First-principles data

We ran binary-encounter-Bethe (BEB) theory on Hartree-Fock orbitals with an ωB97M-V threshold on gaseous 1,3,5-C6H3F3 (name: 1,3,5-trifluorobenzene) (remark: not checked against measurements) and found that its electron energy E_max at peak ionization cross section is 94 eV.

We ran binary-encounter-Bethe (BEB) theory on Hartree-Fock orbitals with an ωB97M-V threshold on gaseous SiF (name: fluorosilylidyne radical) (remark: not checked against measurements) and found that its electron energy E_max at peak ionization cross section is 66 eV.

We ran binary-encounter-Bethe (BEB) theory on Hartree-Fock orbitals with an ωB97M-V threshold on gaseous SiS2 (name: silicon disulfide) (remark: not checked against measurements) and found that its electron energy E_max at peak ionization cross section is 59 eV.

We ran binary-encounter-Bethe (BEB) theory on Hartree-Fock orbitals with an ωB97M-V threshold on gaseous cod (name: 1,5-cyclooctadiene) (remark: not checked against measurements) and found that its electron energy E_max at peak ionization cross section is 74 eV.

We ran binary-encounter-Bethe (BEB) theory on Hartree-Fock orbitals with an ωB97M-V threshold on gaseous PhCN (name: benzonitrile) (remark: not checked against measurements) and found that its electron energy E_max at peak ionization cross section is 78 eV.

When gaseous GeHF (name: fluorogermylene) is calculated with binary-encounter-Bethe (BEB) theory on Hartree-Fock orbitals with an ωB97M-V threshold (remark: not checked against measurements), the electron energy E_max at peak ionization cross section is 74 eV.

We ran binary-encounter-Bethe (BEB) theory on Hartree-Fock orbitals with an ωB97M-V threshold on gaseous SCl3 (name: sulfur trichloride) (remark: not checked against measurements) and found that its electron energy E_max at peak ionization cross section is 70 eV.

We ran binary-encounter-Bethe (BEB) theory on Hartree-Fock orbitals with an ωB97M-V threshold on gaseous N2H4 (name: hydrazine) (remark: not checked against measurements) and found that its electron energy E_max at peak ionization cross section is 81 eV.